DFT results

r²SCAN predicts that the (10-12) surface of ScBeZn [P-6m2] has a surface energy γ of 1.55 J m-2.